Computed values

Crystal; Symmetry; System; Theory; Remark; Result
ZrReSi; P-62m, no. 189; cell and coordinates from the r²SCAN meta-GGA; PBEsol; -; "resistivity–mean free path product for transport along a, constant-λ approximation 61.6 ×10⁻¹⁶ Ω m²; ρ₀λ product along c (constant mean free path approximation) 20.3 ×10⁻¹⁶ Ω m²; ρλ product (constant mean free path, from the direction-averaged conductivity) 36.7 ×10⁻¹⁶ Ω m²"
V2B3; Cmcm, no. 63; -; r2SCAN; not checked against measurements; "resistivity–mean free path product for transport along a, constant-λ approximation 10.3 ×10⁻¹⁶ Ω m²; ρλ along the b axis at constant λ 13.0 ×10⁻¹⁶ Ω m²; ρ₀λ product along c (constant mean free path approximation) 8.15 ×10⁻¹⁶ Ω m²; direction-averaged ρ₀λ product (constant mean free path approximation) 10.1 ×10⁻¹⁶ Ω m²"
LuPb3; Pm-3m, no. 221; cell and coordinates from the r²SCAN meta-GGA; LAK; -; ρ₀ × λ, isotropic constant electron mean free path 9.90 ×10⁻¹⁶ Ω m²
PdHg; P213, no. 198; cell and coordinates from the r²SCAN meta-GGA; PBEsol; -; ρ₀ × λ, isotropic constant electron mean free path 12.9 ×10⁻¹⁶ Ω m²